## AlMoB MAB phase, neutral molybdenum on the aluminum site (MoAl), 30-atom simulation cell, with respect to the elemental phases
DFT-r2SCAN results
formation energy: 1.99 eV

## orthorhombic Al6TaTi in Cmmm, neutral aluminum vacancy (VAl) (site 2 of 3), in-plane biaxial strain of +1.5%, (001)-oriented ({110} in the tetragonal setting), supercell size 32 atoms, elemental reference states
DFT (LDA) results
formation energy: 2.80 eV